Simulation summary

crystal; system; method; remark; k_B T² d ln k_des/dT for molecular desorption at 250 °C [eV]; base-10 logarithm of the Arrhenius A factor for non-dissociative desorption in s⁻¹ at 250 °C; 150 °C rate constant for desorption as the intact molecule, as log10(k/s⁻¹); 250 °C rate constant for desorption as the intact molecule, as log10(k/s⁻¹); 350 °C rate constant for desorption as the intact molecule, as log10(k/s⁻¹); 450 °C rate constant for desorption as the intact molecule, as log10(k/s⁻¹)
a-HfO2 slab with 6.7 surface OH per nm²; "H2O adsorbed on a full inhibitor layer of 1-octanethiol (bound by OctSH + OH* → C8H17S* + H2O; 4.2 per nm²), 1.19 nm² surface unit cell"; transition-state theory on r2SCAN+rVV10; "this method missed its lab check on layers' densities and losses; one patch of a glass that a learned potential made"; 1.04; 16.7; 4.2; 6.6; 8.2; 9.4